{"formula": "Li₃Cs₂At₅", "sg": "No. 12", "xc": "SG4", "m_h* (harmonic average over directions) [m₀]": 0.755}
{"formula": "ZnBaOTe", "sg": "No. 186", "xc": "PBEsol", "m_h* (harmonic average over directions) [m₀]": 0.331, "Hill shear modulus [GPa]": 23.08, "aggregate Young's modulus Y (VRH) [GPa]": 59.68, "elastic stiffness constant C11 [GPa]": 90.19, "elastic stiffness constant C12 [GPa]": 45.86}
{"formula": "Sn₂CaBr₆", "sg": "No. 166", "xc": "LDA", "remark": "doubtful", "m_h* (harmonic average over directions) [m₀]": 0.787}
{"formula": "CdCaBr₂", "sg": "No. 166", "xc": "r2SCAN", "m_h* (harmonic average over directions) [m₀]": 0.751}